* Ag2HgSnS4 in I-42m, #121: r²SCAN+rVV10 centroid of the Ag-projected phonon DOS 68 cm⁻¹, centroid of the Hg-projected phonon DOS 53 cm⁻¹, centroid of the Sn-projected phonon DOS 140 cm⁻¹, centroid of the S-projected phonon DOS 244 cm⁻¹
* α-Bi2B8O15: DFT-r2SCAN centroid of the Bi-projected phonon DOS 109 cm⁻¹, centroid of the B-projected phonon DOS 903 cm⁻¹, centroid of the O-projected phonon DOS 551 cm⁻¹
* Cs2CoO3 in Cmce: r²SCAN+U centroid of the Cs-projected phonon DOS 66 cm⁻¹, centroid of the Co-projected phonon DOS 288 cm⁻¹, centroid of the O-projected phonon DOS 349 cm⁻¹
* AlN in R3m, #160: DFT-r2SCAN centroid of the Al-projected phonon DOS 438 cm⁻¹, centroid of the N-projected phonon DOS 626 cm⁻¹
* RbLiSO4 in P2_1/c, #14: DFT-r2SCAN centroid of the Rb-projected phonon DOS 75 cm⁻¹, centroid of the Li-projected phonon DOS 429 cm⁻¹, centroid of the S-projected phonon DOS 683 cm⁻¹, centroid of the O-projected phonon DOS 492 cm⁻¹
* MnFeS2 in P-4m2, #115: r²SCAN+rVV10 arithmetic mean of the phonon frequencies 213 cm⁻¹, Debye temperature from the first moment of the phonon density of states 409 K, width of the largest phonon bandgap 46 cm⁻¹, vibrational zero-point energy 39.6 meV atom⁻¹, specific heat at constant volume at 298 K 0.515 J/g·K
* CoSnS in P2_1/c, #14: DFT-r2SCAN centroid of the Co-projected phonon DOS 239 cm⁻¹, centroid of the Sn-projected phonon DOS 133 cm⁻¹, centroid of the S-projected phonon DOS 308 cm⁻¹
* Na2PtS2 in Cmc21: DFT-r2SCAN centroid of the Na-projected phonon DOS 150 cm⁻¹, centroid of the Pt-projected phonon DOS 119 cm⁻¹, centroid of the S-projected phonon DOS 254 cm⁻¹
* RuGa2 in Fddd, #70: DFT-r2SCAN centroid of the Ru-projected phonon DOS 182 cm⁻¹, centroid of the Ga-projected phonon DOS 180 cm⁻¹
* SrTa2O6 in P4/mmm, #123: DFT-r2SCAN centroid of the Sr-projected phonon DOS 136 cm⁻¹, centroid of the Ta-projected phonon DOS 184 cm⁻¹, centroid of the O-projected phonon DOS 418 cm⁻¹
* CdTe in P6_422, #181: r²SCAN+rVV10 centroid of the Cd-projected phonon DOS 88 cm⁻¹, centroid of the Te-projected phonon DOS 104 cm⁻¹
* BaZn2(BO3)2 in P-1, #2: DFT-r2SCAN centroid of the Ba-projected phonon DOS 92 cm⁻¹, centroid of the Zn-projected phonon DOS 185 cm⁻¹, centroid of the B-projected phonon DOS 895 cm⁻¹, centroid of the O-projected phonon DOS 477 cm⁻¹
* Ba5Gd8Zn4O21 in I4/m, #87: DFT-r2SCAN centroid of the Ba-projected phonon DOS 98 cm⁻¹, centroid of the Gd-projected phonon DOS 145 cm⁻¹, centroid of the Zn-projected phonon DOS 189 cm⁻¹, centroid of the O-projected phonon DOS 355 cm⁻¹
* ZnAl4As4Se in R3m: DFT-r2SCAN centroid of the Zn-projected phonon DOS 141 cm⁻¹, centroid of the Al-projected phonon DOS 304 cm⁻¹, centroid of the As-projected phonon DOS 178 cm⁻¹, centroid of the Se-projected phonon DOS 157 cm⁻¹
* SrGa2S4 in Fddd, #70: DFT-r2SCAN centroid of the Sr-projected phonon DOS 103 cm⁻¹, centroid of the Ga-projected phonon DOS 184 cm⁻¹, centroid of the S-projected phonon DOS 249 cm⁻¹
* ZnInON in Pmc21: DFT-r2SCAN centroid of the Zn-projected phonon DOS 178 cm⁻¹, centroid of the In-projected phonon DOS 157 cm⁻¹, centroid of the O-projected phonon DOS 415 cm⁻¹, centroid of the N-projected phonon DOS 519 cm⁻¹
* Bi2OF4 in C2/c, #15: r²SCAN+rVV10 centroid of the Bi-projected phonon DOS 106 cm⁻¹, centroid of the O-projected phonon DOS 423 cm⁻¹, centroid of the F-projected phonon DOS 243 cm⁻¹
* Sc2TeS2 in Immm, #71: r²SCAN+rVV10 centroid of the Sc-projected phonon DOS 201 cm⁻¹, centroid of the Te-projected phonon DOS 92 cm⁻¹, centroid of the S-projected phonon DOS 243 cm⁻¹
* MgCd2O3 in P-3m1, #164: DFT-r2SCAN centroid of the Mg-projected phonon DOS 286 cm⁻¹, centroid of the Cd-projected phonon DOS 138 cm⁻¹, centroid of the O-projected phonon DOS 359 cm⁻¹
* InCl2 in Pnna, #52: r²SCAN+rVV10 centroid of the In-projected phonon DOS 88 cm⁻¹, centroid of the Cl-projected phonon DOS 145 cm⁻¹
* YNbRh2Bi2 in Pmn2_1, #31: DFT-r2SCAN centroid of the Y-projected phonon DOS 158 cm⁻¹, centroid of the Nb-projected phonon DOS 171 cm⁻¹, centroid of the Rh-projected phonon DOS 156 cm⁻¹, centroid of the Bi-projected phonon DOS 106 cm⁻¹
* K3SiTe3 in C2/m, #12: r²SCAN+rVV10 centroid of the K-projected phonon DOS 100 cm⁻¹, centroid of the Si-projected phonon DOS 324 cm⁻¹, centroid of the Te-projected phonon DOS 84 cm⁻¹
* ErBi2O4Cl in P4/mmm, #123: DFT-r2SCAN centroid of the Er-projected phonon DOS 127 cm⁻¹, centroid of the Bi-projected phonon DOS 117 cm⁻¹, centroid of the O-projected phonon DOS 403 cm⁻¹, centroid of the Cl-projected phonon DOS 119 cm⁻¹
* MnCrF4 in P2_1/c, #14: r²SCAN+U centroid of the Mn-projected phonon DOS 198 cm⁻¹, centroid of the Cr-projected phonon DOS 236 cm⁻¹, centroid of the F-projected phonon DOS 269 cm⁻¹